First-principles data

1. the reaction BH2F* → BH2* + F* on Ru(0001): optB88-vdW//rev-vdW-DF2 (remark: not checked against measurements; a bond is so stretched that an adsorbate may be little more than its pieces) reaction energy for separately adsorbed reactants and products 0.90 eV
2. (0001)-oriented α-Al2O3 with its surface hydroxylated to 15.3 bridging OH per nm², O atom (bonded to C; accepting 2 H bonds from O) of intact adsorbed CF3COOH, surface concentration Γ = 0.73 nm⁻²: r2SCAN ΔSCF on r2SCAN+rVV10 geometries (remark: not checked against measurements; partly dissociated, with a bond stretched by over 18%) E_B(O 1s) − E_B(O 1s, O bonded to C in CF3COOH gas) -2.77 eV, O 1s CLS in the initial-state approximation, relative to O bonded to C in isolated CF3COOH molecules -1.51 eV, final-state component ΔE_final of the O 1s shift from O bonded to C in CF3COOH gas -1.26 eV
3. bulk solid InF3 in R-3c, etch reaction InF3(s) + 3 H(Me2amd)(g) → In(Me2amd)3(g) + 3 HF(g) (Me2amd = N,N'-dimethylacetamidinate): r2SCAN+rVV10 energy of the overall reaction per atom removed 3.06 eV
4. quartz (silica) in #154, Pt on the Si site, ground-state structure at each charge state q: DFT-r2SCAN (remark: the spin is unsure; not checked against measurements) relaxation volume (charge state +1, electron reservoir at the VBM) 1.7 Å³, relaxation volume in charge state +1 with the Fermi level at the conduction band minimum 16.6 Å³
5. one Co atom on free-standing monolayer 1H-MoTe2 with one Te vacancy in the upper face: rev-vdW-DF2 on r2SCAN+rVV10 geometries (remark: not checked against measurements; assumes that the spin changes freely; this method shows no barrier at that structure) ΔE‡ for upward passage through the sheet, relative to the landing site on the lower face -0.04 eV
6. amorphous InGaZnO4, O atom (bonded to 1 Ga and 2 Zn; 3.71 Å from the defect) at interstitial H (charge -1; as a hydroxyl; nearest metals Zn at 2.4 Å, Zn at 2.4 Å, Zn at 2.5 Å, In at 2.7 Å and Ga at 2.8 Å): LAK on r2SCAN geometries (remark: such values missed their lab check; a learned potential made the glass; metals trap two of the electrons, and in HSE06 such forms are almost never as stable as charge +1; includes a lasting rearrangement of the glass) ¹⁷O quadrupolar coupling constant C_Q 4.23 MHz
7. gas-phase dissociative electron attachment e⁻ + SiMeEt → SiMe + C2H5⁻: PBE0-D3(BJ)//ωB97X-D3(BJ) (remark: not checked against measurements) reaction threshold energy from thermochemistry at 0 K 3.25 eV
8. elementary step CHCCHCHCHO* + * → CHCCHCHCO* + H* on Mo(110): RPBE//rev-vdW-DF2 (remark: not checked against measurements) reaction energy for separately adsorbed reactants and products -0.61 eV
9. Ge-Si bond oxidation in an aqueous medium with H2O2 as the oxidizing agent (SiGe represented by a GeH(SiH3)2-SiH3 cluster), microsolvated by 3 additional H2O, etchant at 1 M, multistep oxidative route, not the lowest identified: PBE0-D3(BJ)/SMD//B3LYP-D4 (remark: this method missed its lab check; ωB97M-V's barriers for Ge and SiGe are far above those from measured etch rates) Δ‡G at 25 °C (greatest increase from the reactants or any preceding local minimum) 118.7 kJ mol⁻¹
10. tetragonal ordered Ge0.25Si0.75 in #115, Al interstitial defect, chemically ordered alloy, growth conditions giving the lowest formation energy, Δμ(Al) = 0 eV with respect to elemental Al: r2SCAN with HSE06 band edges + a hydrogenic model with r2SCAN's band mass (remark: a lower state may be missing; not checked against measurements) defect formation energy ΔH_D,q (q = 0, E_F = E_V) 3.14 eV
11. monoclinic ZrO2 in P21/c, S on O's site, on the O site with 3 Zr neighbours at a mean 2.09 Å, net spin 1 μB at charge +3 and 0 μB at charge +2, in a metastable form at charge +2: DD-r2SCAN (remark: it has rearranged away from the named sites; one charge is never the lowest (negative U); such values missed their lab check) emission bandwidth at 0 K for electron capture by a center of charge +3 0.56 eV
12. amorphous indium gallium zinc oxide with an atomic ratio of In:Ga:Zn = 1:2:1, In atom (bonded to 5 O at 2.09 to 2.39 Å), undefected host, quenched structure no. 2: LAK on r2SCAN geometries (remark: such values missed their lab check, which had only other elements; a learned potential made the glass) nuclear quadrupole interaction constant C_Q(¹¹⁵In) -210 MHz
13. Si2N2O in Cmc21, Al on Si's site, charge 0, spin 1/2, about C1 symmetry, nucleus: O with 2 Si at 1.61 to 1.64 Å, 2.72 Å from the atom with the most spin: DFT-HSE06 ¹⁷O Fermi contact term -3.73 MHz, oxygen-17 anisotropic hyperfine constant b, defined by A∥ = a + 2b -5.18 MHz, nuclear quadrupole coupling constant of ¹⁷O -5.38 MHz, asymmetry of the EFG tensor 0.20, N↑ − N↓ in the atom's Voronoi cell 0.027 electrons, s contribution to the site's PAW-sphere spin magnetisation 0.001 electrons
14. amorphous oxide of In and Zn in the atomic ratio 1:1, O atom (bonded to 2 In and 2 Zn; to 2 In and 1 Zn without the defect; 2.70 Å from the defect) at interstitial H (charge -1; as H on metal; nearest metals Zn at 1.8 Å, In at 1.9 Å, Zn at 2.0 Å, Zn at 3.0 Å and In at 3.1 Å): DFT-r2SCAN (remark: not checked against measurements; a learned potential made the glass; it may ionize in a larger cell; usually not the lowest form at this charge; without the cell's charged background, about 0.2 eV higher per unit of positive charge; with the core hole its sign may differ) initial-state O 1s core-level binding energy shift relative to the O average in the defect-free film -0.58 eV, O 1s BE shift (initial state only, same atom, defective minus pristine) -0.05 eV
15. 4H-silicon carbide, Co interstitial defect, total magnetization (μB): 2 for q = +1, 1 for q = 0, metastable minimum for q = +1: HISS (remark: one charge is never the lowest (negative U); such values missed their lab check) emission bandwidth at 0 K for electron capture by a center of charge +1 0.35 eV, full width at half maximum of the emission band at 0 K for hole capture at charge 0 0.34 eV
16. a-Si3N4 with an areal density of 4.3 per nm² for NH2 and 4.3 per nm² for NH, full inhibitor layer of isopropanol (bound by iPrOH → C3H7O* + H*, opening a bond of the surface), 1.7 molecules per nm² in a 1.16 nm² surface cell: rev-vdW-DF2//r2SCAN+rVV10 (remark: r2SCAN+rVV10 missed its lab check on layers' densities and losses; one more molecule would fit; one patch of a glass that a learned potential made; sensitive to the site; the slab has a lower form; this layer may not form) average energy change of the reaction per molecule -1.54 eV, reaction energy for re-adsorption of the most weakly bound molecule -1.48 eV
17. m-hafnium oxide, Cu on the Hf site, μ_tot(q = -2) = 1 μB, μ_tot(q = -3) = 0 μB: DD-r2SCAN + one-dimensional multiphonon theory with HSE06 coupling (remark: other routes probably dominate; such values missed their lab check badly, and real capture can be far faster) σ_n(T = 300 K) for direct multiphonon capture of an electron at a defect of charge -2 2.2e-22 cm²
18. amorphous In-Ga-Zn oxide (In:Ga:Zn = 2:1:1), O atom (bonded to 3 In and 1 Zn; 3.10 Å from the defect) at interstitial H (charge -1; as H on metal; nearest metals In at 1.8 Å, Ga at 2.4 Å, In at 2.6 Å, In at 3.2 Å and Zn at 3.4 Å): DFT-r2SCAN (remark: not checked against measurements; a learned potential made the glass; usually not the lowest form at this charge; includes a lasting rearrangement of the glass; without the cell's charged background, about 0.2 eV higher per unit of positive charge; with the core hole its sign may differ) initial-state O 1s core-level binding energy shift relative to the O average in the defect-free film -0.03 eV, O 1s BE shift (initial state only, same atom, defective minus pristine) 0.32 eV
19. silicon-I, substitutional B next to a H interstitial defect, charge 0, C3v symmetry, atom: the defect's H, with 1 B and 1 Si as neighbours: DFT-r2SCAN highest local vibrational mode (LVM) frequency with only this atom allowed to move 1979 cm-1, Einstein wavenumber along the intermediate principal axis (all other atoms fixed) 383 cm-1, Einstein-oscillator wavenumber ν̃_E for one atom vibrating along its axis of smallest force constant in an otherwise rigid lattice 380 cm-1
20. the Σ49 (853)[-111] symmetric tilt grain boundary in fcc Rh: RPBE (remark: the same calculation in r2SCAN missed its lab check) GB energy 1.299 J/m2
21. zinc-blende InSb in F-43m, interstitial O: DD-RSH-CAM (remark: a further charge may be stable; a lower state may be missing; this method missed its lab check) only stable charge state 0.00 e
22. coincidence interface of tetragonal MoSi2(110) with Ti-terminated TiN(111), 4:9 surface unit cells, twist angle 0.1°, in-plane strain in TiN of 0.9% and 0.6%: DFT-r2SCAN (remark: an idealized interface) shortest Mo-N distance across the interface 3.60 Å, shortest Mo-Ti distance across the interface 2.52 Å, shortest Si-N distance across the interface 3.49 Å, shortest Si-Ti distance across the interface 2.47 Å
23. wurtzite zinc oxide in #186, Ga on the Zn site next to Li on the Zn site, net charge 0 e: DFT-r2SCAN (remark: such values missed their lab check, which had only other elements) initial-state Zn 2p core-level shift (CLS) in binding energy vs. pristine bulk, mean over 2 atoms 2.8 Å from the defect centre 0.04 eV, initial-state ΔBE(Zn 2p) vs. defect-free crystal (single atom at r = 3.9 Å from defect center) -0.17 eV, initial-state Zn 2p core-level shift (CLS) in binding energy vs. pristine bulk, mean over 2 atoms 4.2 Å from the defect centre -0.20 eV, initial-state ΔBE(Zn 2p) vs. defect-free crystal (single atom at r = 4.3 Å from defect center) 0.22 eV, initial-state Zn 2p core-level shift (CLS) in binding energy vs. pristine bulk, mean over 2 atoms 4.5 Å from the defect centre -0.20 eV, initial-state ΔBE(Zn 2p) vs. defect-free crystal (single atom at r = 4.7 Å from defect center) 0.22 eV
24. the gas-phase dissociative electron attachment e⁻ + HfCl3(OSiMe3) → HfCl3⁻ + OSiMe3: ωB97M-V//ωB97X-D3(BJ) (remark: not checked against measurements) reaction threshold energy from thermochemistry at 0 K 4.85 eV